| compound | case | functional | remark | result |
|---|---|---|---|---|
| clean Cu(111) | reaction Cu-[C4H11Si]* + HfCl4 → Cu-HfCl3* + [C4H11Si]Cl at a full inhibitor layer of butylsilane (bound by SiH3(nBu) → SiC4H11* + ½ H2; 6.1 per nm²), less one molecule per cell,, lateral cell area 1.48 nm², under 10 Pa of gas | transition-state theory on r2SCAN+rVV10 | not checked against measurements; from a constrained structure, not a true saddle; with estimated vibrations | log10 of the net rate per site in s⁻¹, ignoring competing reactions (150 °C) -23.1; log10 of the net rate per site in s⁻¹, ignoring competing reactions (250 °C) -18.7; log10 of the net rate per site in s⁻¹, ignoring competing reactions (350 °C) -15.6 |
| β-Si3N4(0001) with 6.0 Si-H and 6.0 NH per nm² | reaction Si-H* + RuCp2 → Si-Ru(C5H5)* + CpH (RuCp2 = bis(cyclopentadienyl)ruthenium), 1.50 nm² cell, gas at 10 Pa | transition-state theory on ωB97M-V//r2SCAN+rVV10 | r2SCAN+rVV10 missed its lab check on sticking probabilities; a lower path may exist | log10 of the net rate per site in s⁻¹, ignoring competing reactions (150 °C) -28.5; log10 of the net rate per site in s⁻¹, ignoring competing reactions (250 °C) -23.1; log10 of the net rate per site in s⁻¹, ignoring competing reactions (350 °C) -19.4; log10 of the net rate per site in s⁻¹, ignoring competing reactions (450 °C) -16.7 |
| clean W(110) | reaction TaCl5 → TaCl4* + Cl* at a full inhibitor layer of aniline (bound by aniline → C6H6N* + ½ H2; 2.7 per nm²), lateral cell area 1.48 nm², under 10 Pa of gas | transition-state theory on optB88-vdW//r2SCAN+rVV10 | not checked against measurements; an unconfirmed saddle; the product can fall back, so it assumes a further step that takes 1 s; with estimated vibrations | log10 of the net rate per site in s⁻¹, ignoring competing reactions (250 °C) -3.2; log10 of the net rate per site in s⁻¹, ignoring competing reactions (400 °C) -5.6; log10 of the net rate per site in s⁻¹, ignoring competing reactions (550 °C) -7.1 |
| amorphous SiO2 with 4.1 OH per 100 Å² of surface | reaction O-H* + CoCp(CO)2 → O-Co(CO)2* + CpH (CoCp(CO)2 = dicarbonyl(cyclopentadienyl)cobalt) at a full inhibitor layer of bis(dimethylamino)dimethylsilane (bound by SiMe2(NMe2)2 + H* → SiC4H12N* + C2H7N; 2.1 per nm²), lateral cell area 1.45 nm², under 10 Pa of gas | transition-state theory on rev-vdW-DF2//r2SCAN+rVV10 | not checked against measurements; one patch of a glass that a learned potential made; the slab has a lower form; with estimated vibrations | log10 of the net rate per site in s⁻¹, ignoring competing reactions (150 °C) -20.6; log10 of the net rate per site in s⁻¹, ignoring competing reactions (250 °C) -16.8; log10 of the net rate per site in s⁻¹, ignoring competing reactions (350 °C) -14.1 |
| amorphous HfO2 with 6.7 OH per 100 Å² of surface | reaction O-H* + HfCp(NMe2)3 → O-Hf(C5H5)(NMe2)2* + HNMe2 (HfCp(NMe2)3 = (cyclopentadienyl)tris(dimethylamido)hafnium) at a full inhibitor layer of 1-hexyne (bound by BuCCH + OH* → C6H9* + H2O; 5.0 per nm²), less one molecule per cell,, lateral cell area 1.19 nm², under 10 Pa of gas | transition-state theory on ωB97M-V//r2SCAN+rVV10 | not checked against measurements; from a constrained structure, not a true saddle; one patch of a glass that a learned potential made; the final products' energy is unknown; with estimated vibrations | log10 of the net rate per site in s⁻¹, ignoring competing reactions (150 °C) -34.0; log10 of the net rate per site in s⁻¹, ignoring competing reactions (250 °C) -28.9; log10 of the net rate per site in s⁻¹, ignoring competing reactions (350 °C) -25.4 |
| clean Ru(0001) | reaction [C3H4F3S]* + Ru(EtCp)2 → EtCp* + [C3H4F3S]Ru(EtCp) (Ru(EtCp)2 = bis(ethylcyclopentadienyl)ruthenium) at a full inhibitor layer of CF3C2H4SH (bound by CF3C2H4SH → C3H4SF3* + ½ H2; 5.7 per nm²), less one molecule per cell,, lateral cell area 1.57 nm², under 10 Pa of gas | transition-state theory on r2SCAN+rVV10 | not checked against measurements; an inhibitor lifts off the surface, over an unknown barrier; from a constrained structure, not a true saddle; includes a rearrangement of the surface; the final products' energy is unknown; the reference layer relaxed to a lower form; the top may be a constrained point on the way into the layer; with estimated vibrations | log10 of the net rate per site in s⁻¹, ignoring competing reactions (150 °C) -40.1; log10 of the net rate per site in s⁻¹, ignoring competing reactions (250 °C) -32.8; log10 of the net rate per site in s⁻¹, ignoring competing reactions (350 °C) -27.7 |
| Mo(110) surface covered by half a monolayer of oxygen on triply coordinated sites in a (2×1) pattern | reaction HfCl4 → HfCl3* + Cl* at a full inhibitor layer of (dimethylamino)trimethylsilane (bound by SiMe3(NMe2) → SiC3H9* + C2H6N*; 1.1 per nm²), lateral cell area 1.82 nm², under 10 Pa of gas | transition-state theory on rev-vdW-DF2//r2SCAN+rVV10 | not checked against measurements; the product can fall back, so it assumes a further step that takes 1 s; with estimated vibrations | log10 of the net rate per site in s⁻¹, ignoring competing reactions (150 °C) -0.7; log10 of the net rate per site in s⁻¹, ignoring competing reactions (250 °C) -3.2; log10 of the net rate per site in s⁻¹, ignoring competing reactions (350 °C) -4.8 |
| bare cubic-phase TaN(100) with a distortion | reaction HfCl4 → HfCl3* + Cl* at a full inhibitor layer of bis(dimethylamino)dimethylsilane (bound by SiMe2(NMe2)2 → SiC4H12N* + C2H6N*; 1.3 per nm²), lateral cell area 1.54 nm², under 10 Pa of gas | transition-state theory on rev-vdW-DF2//r2SCAN+rVV10 | not checked against measurements; its electronic state is in doubt; the ideal slab's distortion is peculiar to this cell; the product can fall back, so it assumes a further step that takes 1 s; with estimated vibrations | log10 of the net rate per site in s⁻¹, ignoring competing reactions (150 °C) -5.5; log10 of the net rate per site in s⁻¹, ignoring competing reactions (250 °C) -6.7; log10 of the net rate per site in s⁻¹, ignoring competing reactions (350 °C) -7.9 |